Computed values

Q: What does r²SCAN+rVV10 give for the reaction O-W(NtBu)2(NMe2)* + H2O → O-W(NtBu)2(OH)* + HNMe2 (co-reactant's ligand exchange; following O-H* + W(NtBu)2(NMe2)2 → O-W(NtBu)2(NMe2)* + HNMe2; the grafted W is bonded to two O of the surface) on hydroxylated monoclinic HfO2(-111) with 2.3×10¹⁴ cm⁻² terminal and 2.3×10¹⁴ cm⁻² bridging OH groups (1.31 nm² cell)?
A: The Bader charge of reacting Hf (TS) is 2.71 e, the Bader charge of reacting W (TS) is 2.68 e, the Bader charge of reacting N (TS) is -1.22 e, the Bader charge of reacting O (TS) is -1.24 e and the Bader charge of reacting H (TS) is 0.62 e.